Calculated properties

formula & symmetry & case & theory & remark & result \\
\hline
gas-phase reaction Hf(MeCp)2(CH3)2 + SiH(NH2)3 → HfH(MeCp)2(CH3) + Si(CH3)(NH2)3 & - & second reactant: a molecular model of a hydride on nitride; surface modeled: silicon nitride & PW6B95-D3(BJ)//ωB97X-D3(BJ) & not checked against measurements & enthalpic barrier at 298 K from infinitely separated reactants along the singlet reaction path 55.8 kJ/mol \\
SiMe2(NMe2)2 adsorbed on bare TiN(111), ending in Ti & - & coverage 1.08 per nm², reacted: split into SiC4H10N (on Ti), 2 × H (on Ti) and C2H6N (on Ti), 1 Si-N and 2 C-H bonds opened & rev-vdW-DF2 & the same calculation in r2SCAN+rVV10 missed its lab check; other products may be lower & energy change on reactive adsorption of the gas-phase molecule (negative if exothermic) -6.17 eV \\
a-GaZnO (Ga:Zn = 2:1) & - & O atom (bonded to 2 Ga and 1 Zn; 2.45 Å from the defect) at an O vacancy with one H 2.0 Å away (charge -1; as H on metal; the missing O was bonded to 2 Ga and 2 Zn; the metals nearest to the vacant site are Ga at 1.5 Å, Zn at 1.6 Å, Ga at 2.0 Å, Zn at 2.7 Å and Zn at 2.8 Å) & HSE06 on r2SCAN geometries & such values missed their lab check; a learned potential made the glass; metals trap two of the electrons & ¹⁷O NMR quadrupolar coupling parameter C_Q 5.37 MHz \\
Rh(acac)(CO)$_2$/B$_2$H$_6$ thermal ALD process for Rh on Rh(100) & - & doses: 10 Pa for 2 s then 100 Pa for 10 s, with 5 s purges, acac: acetylacetonate & a mean-field microkinetic model on r2SCAN+rVV10//rev-vdW-DF2 (worse than guessing on published processes) & this model missed its lab check; the model has no sink for the precursor's carbon, so any that stays limits growth; saturation is unsure, as dense layers rebuild the surface; no growth of Rh, with solid B favoured; that may be false, as this functional puts deposition too far uphill & net Rh GPC at 100 °C 0.0058 atoms/nm²; net Rh GPC at 200 °C 0.00 atoms/nm²; net Rh GPC at 300 °C 0.00 atoms/nm²; net Rh GPC at 400 °C 0.00 atoms/nm² \\
wurtzite beryllium oxide & - & F$_\text{O}$ defect, spin-polarized, total moment 1 μB at charge state -2 and 0 μB at charge state -3, not the lowest-energy structure but a metastable one at charge state -3 & HISS & one charge is never the lowest (negative U); such barriers missed their lab check, and real ones can be far lower & classical electron trapping barrier from configuration-coordinate potential energy curves, defect charge -2 before capture 0.12 eV; nonradiative electron capture barrier in the Marcus approximation, charge state -2 before capture 0.07 eV \\
amorphous mixed oxide of indium, gallium and zinc in the atomic proportions 5:1:6 & - & O atom (bonded to 3 In and 1 Zn at 1.95 to 2.44 Å), melt-quench model no. 7, without defects & r2SCAN with semicore states & such values missed their lab check; a learned potential made the glass & ¹⁷O NMR quadrupolar coupling parameter C_Q 3.89 MHz \\
a-InZnO (In:Zn = 1:2) & - & O atom (bonded to 1 In and 3 Zn; 2.86 Å from the defect) at an O vacancy (charge 0; the missing O was bonded to 2 In and 2 Zn; nearest metals Zn at 1.5 Å, Zn at 1.6 Å, In at 2.3 Å, In at 2.6 Å and Zn at 2.9 Å) & r2SCAN & such values missed their lab check; a learned potential made the glass & ¹⁷O NMR quadrupolar coupling parameter C_Q -2.50 MHz; electric field gradient asymmetry parameter 0.77 \\
bismuth adatom on tantalum (110) & - & - & r2SCAN+rVV10 & - & shortest distance to an Ta atom at the transition state of the lowest-barrier hop 2.85 Å; z$_{TS}$ − z$_{top}$(clean) for the lowest-barrier hop 2.34 Å; q$_{Bader}$(TS), lowest-barrier hop -0.48 e; magnitude of the Hirshfeld atomic spin population N↑ − N↓ of the adatom at the easiest hop's saddle point 0.00 μB \\
gas-phase abstraction Cu(P(CH3)3)(acac) + H → Cu(P(CH2)(CH3)2)(acac) + H2 & - & acac: acetylacetonate & ωB97M-V//ωB97X-D3(BJ) & this method missed its lab check on transition metals' reaction enthalpies & heat of reaction ΔH at 298 K -13.4 kJ/mol; free enthalpy of reaction Δ$_r$G at 100 °C and 1 bar -18.2 kJ/mol; free enthalpy of reaction Δ$_r$G at 200 °C and 1 bar -19.5 kJ/mol; free enthalpy of reaction Δ$_r$G at 300 °C and 1 bar -20.9 kJ/mol; free enthalpy of reaction Δ$_r$G at 400 °C and 1 bar -22.2 kJ/mol \\
orthorhombic (oIII, Pca2_1) Hf$_{0.75}$Zr$_{0.25}$O$_2$ with 6.25% of its oxygen sites left vacant without charge compensation & - & zero stress, single Hf$_{24}$Zr$_8$O$_{60}$ SQS, homogeneous polarization switching via Pbcm, O ions crossing the cation planes & PBEsol & the same calculation in r2SCAN+rVV10 missed its lab check; real films switch at far lower fields & intrinsic coercive field for forward switching, from the steepest slope of the energy path 14.4 MV/cm; E$_c$ (intrinsic, max. path slope, backward) 13.2 MV/cm \\
one F atom on free-standing graphene with a 21.8° tilt boundary of pentagons and heptagons & - & - & HSE06-D3(BJ) on r2SCAN+rVV10 geometries & r2SCAN+rVV10 missed the one such barrier measured; bonds of the sheet break open; the atom probably desorbs more easily than it passes; partly strain, at r2SCAN+rVV10's lattice constant & barrier to cross the sheet from the site where it first adsorbs 5.29 eV \\
a-SiO$_2$ with CH$_3$ bonded to surface Si at 4.1 groups/nm² & - & surface Si atom (bonded to 2 O and C, and to N of the adsorbate; 1.5 Å below the adsorbate-free surface's top heavy atom) beside adsorbed atomic N, 0.69 nm⁻² coverage & r2SCAN on r2SCAN+rVV10 geometries & one small patch, and a learned potential made the glass; at best metastable, as a reacted form is lower; a bond of the surface opens & ground-state q$_{Bader}$(Si) 3.06 e; Si Bader charge (core-hole state, incl. hole charge) 2.83 e \\
Al(C$_2$H$_5$)F$_2$* → Al(C$_2$H$_5$)F* + F* over the clean Al-terminated D023-ZrAl$_3$(110) surface & - & - & harmonic transition-state theory on r2SCAN+rVV10//rev-vdW-DF2 & the same calculation in rev-vdW-DF2 missed its lab check on barriers & lg(k$_{fwd}$/s⁻¹) at 200 °C 7.4; lg(k$_{fwd}$/s⁻¹) at 300 °C 8.4; lg(k$_{fwd}$/s⁻¹) at 400 °C 9.1; common logarithm of the rate constant of the back reaction in s⁻¹ per site, at 300 °C and unit coverages 10.5; log10 of the probability of reaction per surface impingement from the gas at 300 °C 0.0 \\
acetic acid adsorbed on 4H-SiC(000-1), with one H on each top C atom & - & coverage 1.02 per nm², intact & ωB97M-V//r2SCAN+rVV10 & not checked against measurements & ΔE$_{ads}$ (negative means binding) -0.32 eV \\
hexagonal lanthanum oxide & - & N$_\text{O}$ defect, spin-polarized, total moment 0 μB at charge state +1 and 1 μB at charge state 0, not the lowest-energy structure but a metastable one at charge state +1 & DD-r2SCAN & one charge is never the lowest (negative U); a lower electronic state was found; the host also self-traps holes; such values missed their lab check & optical ionization energy (vertical) for hole detrapping from charge +1 5.92 eV \\
F-covered bixbyite Y$_2$O$_3$(111) with 3.1 F atoms per nm² & - & ligand transfer F* + SiHCl(CH3)2 → Cl* + SiHF(CH3)2, which hands Cl to a top Y atom (originally bonded to 3 O and 3 F), surface area of 1.94 nm² per cell & transition-state theory on HSE06-D3(BJ)//r2SCAN+rVV10 & r2SCAN+rVV10 missed its lab check on barriers & common logarithm of the reaction frequency per free site in s⁻¹ at 150 °C, gas supplied at 1 Torr -3.1; common logarithm of the reaction frequency per free site in s⁻¹ at 250 °C, gas supplied at 1 Torr -2.4; common logarithm of the reaction frequency per free site in s⁻¹ at 350 °C, gas supplied at 1 Torr -1.9 \\
LaAlO$_3$ in non-crystalline form & - & reaction La-O + H2 → La-H + H-O of one molecule with one La-O bond, a single bond of length 2.79 Å selected for low TS energy, target La bound to 6 O, departing O bound to 4 La at 87°, 127° and 130° from the bond & r2SCAN+rVV10 & this method missed its lab check on reaction energies; a learned potential made the glass; other bonds change too; the search is unsure in glasses with a metal; the attacked bond doesn't fully break & reaction energy ΔE referenced to the isolated molecule and the bare glass, negative if favorable -0.02 eV \\
pre-reactive complex for the oxidative addition reaction Pt(PF$_3$)$_3$ + CH$_3$CH$_2$I → Pt(C$_2$H$_5$)I(PF$_3$)$_3$ in the gas phase & - & singlet spin state & PBE0-D3(BJ)//ωB97X-D3(BJ) & not checked against measurements & ΔH(298 K) relative to separated reactants -54.0 kJ/mol \\
Rh at the [1$\bar{1}$0] Σ19 (116) symmetric tilt grain boundary in bcc Mo & - & 1 solute atom per 0.61 nm² & PBEsol & only its sign in r2SCAN was checked against measurements & free-surface minus interface segregation energy per solute atom (Rice-Wang, negative = embrittling), with the solute at its as-cleaved surface site 0.13 eV \\
wurtzite GaN & P63mc & Ir on Ga's site, charge -1, spin 3/2, about C3v symmetry, nucleus: Ir with 4 N at 2.11 to 2.14 Å, part of the defect and with the most spin & HSE06 & transition-metal guests' couplings missed their lab check; much of the isotropic part may be the PAW potential's error; the PAW potential made test molecules' isotropic parts too large; the orbital term is left out, and may be large; the isotropic part lacks core polarization; in a test radical the isotropic part was over 25% off the all-electron value & A$_{iso}$(¹⁹³Ir) -64.4 MHz \\
the gas-phase protolysis SiH3N(CH3)2 + CH3SH → SiH2(N(CH3)2)(SCH3) + H2 & - & - & ωB97X-D3(BJ) & - & bond length r(Si–H) (reactant 1, reacting bond) 1.49 Å; Mayer bond index for the Si-H bond that reacts in the first reactant 0.95; q$_{Hirshfeld}$(Si) in the first reactant 0.34 e; R_H–S (reacting bond in reactant 2) 1.34 Å; Mayer bond order (MBO) of the reactive H–S bond in the second reactant 0.98 \\
monoclinic hafnium oxide & P2$_1$/c, no. 14 & N$_\text{i}$-Ti$_\text{Hf}$ associate, charge 0, spin 1/2, about C1 symmetry, nucleus: Hf with 7 O at 2.05 to 2.54 Å and 1 N at 2.45 Å, 2.45 Å from the atom with the most spin & PBEsol on HSE06 geometries & hardly checked against measurements for such a metal; this charge is never the stable one; the isotropic part lacks core polarization & isotropic component of the ¹⁷⁷Hf hyperfine tensor 9.81 MHz; ¹⁷⁷Hf anisotropic hyperfine parameter b (A∥ = a + 2b) 2.33 MHz \\
amorphous GeSe2 & - & reaction Ge-Se + HF → Ge-F + H-Se of one molecule with one Ge-Se bond, at one 2.4 Å bond picked for a low product, with the attacked Ge bonded to 4 Se, and the leaving Se to 2 Ge at an angle of 79° to the bond & r2SCAN+rVV10 & this method missed its lab check on reaction energies; a learned potential made the glass & reaction energy ΔE referenced to the isolated molecule and the bare glass, negative if favorable -0.30 eV \\
diamond-cubic germanium & - & Bi$_\text{Ge}$-As$_\text{Ge}$ associate, ground-state structure at each charge state q & r2SCAN & - & defect relaxation volume for q = 0 17.8 Å³; dE_f/dε for biaxial strain in the (001) plane, tension positive, q = 0 -104 meV/%; minimum ∂E$_{form}$/∂ε over orientations, uniaxial tension along [110] with lateral relaxation, charge state 0 -65 meV/%; dE_f/dε for uniaxial stress ∥ [110] (ε > 0 in tension, q = 0, max. over orientations) -36 meV/% \\